{"formula": "BaAu2SiTe3Se", "sg": "P1, triclinic", "case": "-0.8% uniaxial strain along [100]", "xc": "HSE06", "volume [Å³/atom]": 32.7}
{"formula": "V2GaC", "sg": "P63/mmc", "case": "+3.6% uniaxial strain along [11-20]", "xc": "HISS", "remark": "without LO-TO splitting", "highest zone-center phonon [cm-1]": 721}
{"formula": "Ta2HfAsP2", "sg": "Amm2, orthorhombic", "case": "on the lattice of Ta2NbAsP2", "xc": "mBEEF", "density of states within about 0.2 eV of the Fermi level [states/eV per atom]": 0.619}
{"formula": "NiAgIn4", "sg": "P4/mmm, tetragonal", "xc": "BEEF-vdW", "formation energy [eV/atom]": -0.03}
{"formula": "Al5P2AsSb2", "sg": "R3m", "case": "-3% biaxial strain in the (0001) plane", "xc": "r2SCAN", "remark": "without LO-TO splitting", "highest zone-center phonon [cm-1]": 459}
{"formula": "Ca2MnN2", "sg": "C2/m, monoclinic", "xc": "SOGGA", "remark": "not the ground state", "formation energy [eV/atom]": -0.83}
{"formula": "WMnAl", "sg": "I4mm, tetragonal", "case": "on the lattice of CrMnAl", "xc": "PBEsol", "density of states within about 0.2 eV of the Fermi level [states/eV per atom]": 0.393, "mean Fermi velocity [10⁵ m/s]": 3.807}
{"formula": "MgAg3", "sg": "I4/mmm, tetragonal", "xc": "r2SCAN", "resistivity from phonons at 300 K (in the basal plane) [μΩ cm]": 2.993, "resistivity from phonons at 300 K (along c) [μΩ cm]": 2.814, "electron-phonon coupling constant λ": 0.195, "electrons' mean free path at 300 K [nm]": 30.76}
{"formula": "GaMg2Ge", "sg": "R3m, rhombohedral", "xc": "HSE06", "calculated band gap [eV]": 0.00}
{"formula": "HfNbCN", "sg": "P4/mmm, tetragonal", "xc": "PBEsol", "elastic constant C13 [GPa]": 118.5, "elastic constant C33 [GPa]": 607.6, "elastic constant C44 [GPa]": 150.2, "Poisson's ratio (Hill average)": 0.236, "longitudinal speed of sound in a polycrystal [km/s]": 7.120, "transverse speed of sound in a polycrystal [km/s]": 4.183}
{"formula": "LuNbAl4", "sg": "F-43m, cubic", "xc": "r2SCAN", "volume [Å³/atom]": 17.3}
{"formula": "Zn2HfSnO6", "sg": "R3, rhombohedral", "xc": "WC", "volume [Å³/atom]": 11.4}